Calculations on trigonal Cd2SeTe (P3m1) ((0001) in-plane biaxial strain of +0.75%) with SevenNet-l3i5 (machine-learned potential) yield a lowest optical phonon frequency at Γ (imaginary shown as negative) of 30.55 cm-1.
Calculations on monoclinic Al2Sn2O7 (C2/m) with MACE-MPA-0 (machine-learned potential) yield a lowest optical phonon frequency at Γ (imaginary shown as negative) of -169.1 cm-1.